Calculated properties

[RPA@PBEsol//r2SCAN+rVV10] PH3 adsorption complex on an isolated two-dimensional MoS2 single layer, molecularly adsorbed at 0.72 per nm² (remark: not checked against measurements): adsorption energy (negative if bound) = -0.14 eV
[r2SCAN+rVV10] bare W(110), reaction Mo(C6H6)2 → C12H11Mo* + H* (by C-H scission) at a full inhibitor layer of aniline (bound by aniline → C6H6N* + ½ H2; 2.0 per nm²), less one molecule per cell,, 1.48 nm² cell (remark: not checked against measurements; a structure isn't fully relaxed; an unconfirmed saddle): transition-state energy (relative to the separated reactants) = -3.99 eV, shift of the transition-state energy by the inhibitor (inhibited less uninhibited surface, each at its best site) = -0.14 eV